Calculated properties

vdW-DF3-opt2 run on Mo₉V₂Ti (Immm, no. 71) finished: energy of formation = -0.11 eV/atom
rev-vdW-DF2 run on SbScSe₂Te (Cm, no. 8) (remark: doubtful: it includes the strain energy of another functional's geometry) finished: energy of formation = -0.89 eV/atom
SCAN+rVV10 run on AlB6N4P3 (R3m) (remark: doubtful: it includes the strain energy of another functional's geometry) finished: energy of formation = -0.59 eV/atom
r2SCAN+D3(BJ) run on In₃BiSe₆ (Pm, no. 6) finished: energy of formation = -0.61 eV/atom
DFT-r2SCAN run on Cu₂B₂SSe₃ (C2, no. 5) finished: energy of formation = -0.25 eV/atom
DFT-PBEsol run on ordered MnS₀.₇₅Se₀.₂₅ (Cm, no. 8) (remark: not the ground state) finished: energy of formation = -0.30 eV/atom
DFT-r2SCAN run on Ba2CuAl (R3m) finished: energy of formation = -0.12 eV/atom
TM run on Ru₂VZr (Fm3̄m, no. 225) finished: energy of formation = -0.34 eV/atom
DFT-PBEsol run on B₅N₃PAs (Imm2, no. 44) finished: energy of formation = -0.39 eV/atom
DFT (LDA) run on Cd₂P₂O₇ (C2/m, no. 12) (remark: doubtful: it includes the strain energy of another functional's geometry) finished: energy of formation = -2.10 eV/atom
BEEF-vdW run on W₂TiCN₂ (Cm, no. 8) finished: energy of formation = -0.68 eV/atom
vdW-DF3-opt2 run on Sn2S2SeTe (P3m1) finished: energy of formation = -0.33 eV/atom
RPA@r2SCAN run on Nb2WB6 (R-3m) finished: energy of formation = -0.51 eV/atom
TM run on SnCuAu₂ (R3m, no. 160) finished: energy of formation = -0.01 eV/atom
rVV10 run on Sb₄Se₄Br₃Cl (Cm, no. 8) finished: energy of formation = -0.58 eV/atom
DFT-PBEsol run on ordered Ba₀.₂₅Ca₀.₇₅Pb₂ (R32, no. 155) finished: energy of formation = -0.18 eV/atom
r2SCAN-L run on RhIrMo₂ (P4/mmm, no. 123) finished: energy of formation = -0.23 eV/atom
r2SCAN+SOC run on IrMg₂Si₂ (P4/mbm, no. 127) finished: energy of formation = -0.50 eV/atom
r2SCAN+rVV10 run on RuTaAs (F4̄3m, no. 216) finished: energy of formation = -0.50 eV/atom
DFT-HSE06 run on TiZnO₃ (P1̄, no. 2) finished: energy of formation = -2.46 eV/atom; vs expt.: TiZnO3 (R-3): formation enthalpy = -309.1 kcal/mol (298 K)
PET-OMat-S (machine-learned potential) run on TiW₂C₃ (Cm, no. 8) finished: energy of formation = -0.21 eV/atom
DFT-HSE06 run on PbMgCs₂Se₄ (I4̄2m, no. 121) finished: energy of formation = -0.98 eV/atom
DFT-PBEsol run on Mo₂VN₃ (R32, no. 155) finished: energy of formation = -0.82 eV/atom
rev-vdW-DF2 run on Ca3SeO6 (R-3) (remark: doubtful: it includes the strain energy of another functional's geometry) finished: energy of formation = -2.38 eV/atom
revTPSS run on Ga3AlN2P2 (Cmm2) (remark: doubtful: it includes the strain energy of another functional's geometry) finished: energy of formation = -0.34 eV/atom
optB88-vdW run on ScAlO3 (R32) (remark: doubtful: it includes the strain energy of another functional's geometry) finished: energy of formation = -3.56 eV/atom
DFT (LDA) run on Sn2TaSe4Te2 (C2/m) (remark: doubtful: it includes the strain energy of another functional's geometry) finished: energy of formation = -0.31 eV/atom
DFT-r2SCAN run on SnPb₅S₆ (C2/m, no. 12) finished: energy of formation = -0.64 eV/atom
DFT-HSE06 run on ZnWNb₆ (I4/mmm, no. 139) finished: energy of formation = 0.05 eV/atom
DFT-r2SCAN run on InAuPd (Imma, no. 74) finished: energy of formation = -0.35 eV/atom
DFT-r2SCAN run on BaCdCO3F2 (P63/m) finished: energy of formation = -2.50 eV/atom
MACE-MPA-0 (machine-learned potential) run on Mg2Al3GaO8 (Cm) finished: energy of formation = -2.81 eV/atom